First-principles data

crystal	system	theory	remark	result
S substituting for Sc at the coincidence interface of Al3Sc(111) with Si-terminated 3C-SiC(111)	interfacial solute density of one atom per 1.16 nm², 4:13 surface cells in coincidence at 13.9°, SiC side strained by 4.1% and 4.1%	r²SCAN	not checked against measurements; an idealized interface, with no sites tried inside the SiC; the conductor would break within itself first	E_seg,FS (substitutional site in bulk Al3Sc, solute on the Al3Sc fracture surface, negative if favourable) -2.10 eV
Cu substituting for Al at the coincidence interface of Al3Sc(111) with Ti-terminated TiN(111)	interfacial solute density of one atom per 0.87 nm², 1:4 surface cells in coincidence at 0°, TiN side strained by -3.4% and -3.4%	r²SCAN	not checked against measurements; an idealized interface, with no sites tried inside the TiN; the conductor would break within itself first	E_seg,FS (substitutional site in bulk Al3Sc, solute on the Al3Sc fracture surface, negative if favourable) 0.47 eV
Al on the Sc site at the coincidence interface between Al3Sc(111) and O-terminated α-quartz SiO2(0001)	3:4 surface-cell coincidence at 30° rotation, SiO2 strained by 1.7% and 1.7%, one antisite atom per 0.87 nm²	r²SCAN	not checked against measurements; an idealized interface, with no sites tried inside the SiO2; the partner has distorted; a lower structure may exist; the conductor would break within itself first; the fracture surfaces are metastable; the bare oxygen-rich face may have a lower form	ΔE_seg (free surface) for an antisite atom moving from a bulk Al3Sc substitutional site onto the Al3Sc fracture surface, negative if bound -1.64 eV
Al substituting for Sc at the Al3Sc(111)/Ta-terminated WC-type TaN(0001) coincidence interface	1:4 surface-cell coincidence at 0° rotation, TaN strained by -1.6% and -1.6%, one antisite atom per 0.87 nm²	r²SCAN	not checked against measurements; an idealized interface, with no sites tried inside the TaN; the host has moments that may be an artifact; the conductor would break within itself first	free-surface segregation energy from a substitutional site in bulk Al3Sc (negative if bound) (antisite atom on the TaN fracture surface) -0.41 eV
Al substituting for Sc at the coincidence interface of Al3Sc(111) with Ru(0001)	one antisite atom per 0.87 nm², matched at 3:13 surface cells, rotated by 16.1°, Ru strained by 2.7% and 2.7%	r²SCAN	not checked against measurements; an idealized interface, with no sites tried inside the Ru; the conductor would break within itself first	free-surface segregation energy from a substitutional site in bulk Al3Sc (negative if bound) (antisite atom on the Ru fracture surface) -0.68 eV